- ScInO3 (space group P6_3/mmc, No. 194): PBEsol volume per atom 12.8 A^3/atom
- L12 NbCo3 (space group Pm-3m): PET-MAD-S 1.6 (machine-learned potential) volume per atom 11.7 A^3/atom